clean (0001)-oriented α-Al$_{2}$O$_{3}$ surface, F atom (bonded to C, and to Al of the surface) of intact adsorbed hexafluorobutadiene, areal coverage of 0.73 per square nanometer by r2SCAN on r2SCAN+rVV10 geometries → ground-state Bader charge of F -0.69 e, Q$_{Bader}$ of F (final state, incl. core-hole charge) 0.00 e, adsorbate's uptake of Bader electrons in response to core ionisation (overstates the charge transfer) 0.19
Si(100)-(2×1) with the dangling bond of every dimer atom saturated by one H, F atom (bonded to Si of the surface; one of 2 alike) of reacted NF3 (split into FN (on Si) and 2 × F (on Si)), areal coverage of 0.85 per square nanometer by r2SCAN on r2SCAN+rVV10 geometries (remark: other products may be lower) → ground-state Bader charge of F -0.84 e, Q$_{Bader}$ of F (final state, incl. core-hole charge) -0.03 e, adsorbate's uptake of Bader electrons in response to core ionisation (overstates the charge transfer) 0.17, max–min spread in initial-state F 1s chemical shifts among like atoms 0.08 eV
alpha-quartz silicon dioxide in P3$_{2}$21, H–F complex ($\mathrm{H_{i}}$–$\mathrm{F_{i}}$), charge 0, atom: F with 1 Si at 1.62 Å, part of the defect by r2SCAN meta-GGA → ground-state Bader charge of F -0.87 e
hydroxylated monoclinic HfO$_{2}$ (-111) facet with 2.3 terminal OH and 2.3 μ-OH groups per nm², F atom (bonded to Cl, and to Hf of the surface) of intact adsorbed ClF3, areal coverage of 0.76 per square nanometer by r2SCAN on r2SCAN+rVV10 geometries (remark: partly dissociated, with a bond stretched by over 18%; at best metastable, as a reacted form is lower; less sure, as electrons probably drifted into a level that the hole pulls down) → Q$_{Bader}$ of F (final state, incl. core-hole charge) 0.05 e, adsorbate's uptake of Bader electrons in response to core ionisation (overstates the charge transfer) 0.40
Si$_{3}$N$_{4}$ (amorphous, 4.3 NH$_{2}$ + 4.3 NH per nm²), F atom (bonded to Si of the surface) of reacted NF3 (split into N2 (with N from the slab, with no bond to the surface), 2 × F (on Si) and HF (with H from the slab, with no bond to the surface)), areal coverage of 0.86 per square nanometer by r2SCAN on r2SCAN+rVV10 geometries (remark: one small patch, and a learned potential made the glass; the surface is metastable, as it has a lower form; other products may be lower) → ground-state Bader charge of F -0.87 e, Q$_{Bader}$ of F (final state, incl. core-hole charge) -0.04 e, adsorbate's uptake of Bader electrons in response to core ionisation (overstates the charge transfer) 0.21